Calculated properties

1. VRhCoNi (space group Pmmm): PBEsol+DMFT highest long-lived on-site d-electron moment in the paramagnetic (PM) phase 0.409 μ_B, maximum instantaneous local moment of a d shell 1.856 μ_B, QP mass enhancement 1.605
2. TiSnS2Se2 (space group Cm), under uniaxial strain of -2.4% in the [010] direction: PBEsol+DMFT highest long-lived on-site d-electron moment in the paramagnetic (PM) phase 0.033 μ_B, maximum instantaneous local moment of a d shell 1.449 μ_B, QP mass enhancement 1.034
3. Ti2CoPd2Si4 (space group P-3m1), under uniaxial strain of -0.8% in the [11-20] direction: PBEsol+DMFT highest long-lived on-site d-electron moment in the paramagnetic (PM) phase 0.176 μ_B, maximum instantaneous local moment of a d shell 1.627 μ_B, QP mass enhancement 1.145
4. BaCaMnZn2As2O2 (space group I4mm): PBEsol+DMFT highest long-lived on-site d-electron moment in the paramagnetic (PM) phase 4.632 μ_B, maximum instantaneous local moment of a d shell 4.668 μ_B
5. ScLaRu2O6 (space group C2/m): PBEsol+DMFT highest long-lived on-site d-electron moment in the paramagnetic (PM) phase 0.389 μ_B, maximum instantaneous local moment of a d shell 1.460 μ_B, QP mass enhancement 1.480
6. Hf3Pt2NiGe3 (space group P3m1): PBEsol+DMFT highest long-lived on-site d-electron moment in the paramagnetic (PM) phase 0.000 μ_B, maximum instantaneous local moment of a d shell 1.016 μ_B
7. Mn2CoPd6 (space group Fmmm): PBEsol+DMFT highest long-lived on-site d-electron moment in the paramagnetic (PM) phase 3.976 μ_B, maximum instantaneous local moment of a d shell 4.068 μ_B
8. CsMnFeO6 (space group P-31m), lattice fixed to that of CsMnOsO6: PBEsol+DMFT highest long-lived on-site d-electron moment in the paramagnetic (PM) phase 2.266 μ_B, maximum instantaneous local moment of a d shell 2.746 μ_B
9. FeGaAl (space group I4mm), external pressure of 4 GPa: PBEsol+DMFT highest long-lived on-site d-electron moment in the paramagnetic (PM) phase 0.157 μ_B, maximum instantaneous local moment of a d shell 1.631 μ_B, QP mass enhancement 1.426
10. Heusler NbCo2Al, under uniaxial strain of -0.5% in the [001] direction: PBEsol+DMFT highest long-lived on-site d-electron moment in the paramagnetic (PM) phase 0.548 μ_B, maximum instantaneous local moment of a d shell 1.706 μ_B, QP mass enhancement 2.001
11. Ru2Ir9Co (space group P4/mmm), external pressure of 1.5 GPa: PBEsol+DMFT highest long-lived on-site d-electron moment in the paramagnetic (PM) phase 0.391 μ_B, maximum instantaneous local moment of a d shell 1.568 μ_B, QP mass enhancement 1.141
12. HoFe3Au2 (space group P6/mmm), lattice fixed to that of HoFe3Cu2: PBEsol+DMFT highest long-lived on-site d-electron moment in the paramagnetic (PM) phase 1.434 μ_B, maximum instantaneous local moment of a d shell 2.176 μ_B, QP mass enhancement 3.189
13. TiIrCoPt (space group F-43m): PBEsol+DMFT highest long-lived on-site d-electron moment in the paramagnetic (PM) phase 1.023 μ_B, maximum instantaneous local moment of a d shell 1.671 μ_B, QP mass enhancement 1.855
14. Pt4Ni5 (space group I4/mmm): PBEsol+DMFT highest long-lived on-site d-electron moment in the paramagnetic (PM) phase 0.352 μ_B, maximum instantaneous local moment of a d shell 1.061 μ_B, QP mass enhancement 1.753
15. Lu2NiIrAl4 (space group Amm2), -1.5% biaxial strain in the (010) plane: PBEsol+DMFT highest long-lived on-site d-electron moment in the paramagnetic (PM) phase 0.038 μ_B, maximum instantaneous local moment of a d shell 0.981 μ_B, QP mass enhancement 1.024
16. Y3MnFeSb3O14 (space group R-3m): PBEsol+DMFT highest long-lived on-site d-electron moment in the paramagnetic (PM) phase 4.829 μ_B, maximum instantaneous local moment of a d shell 4.846 μ_B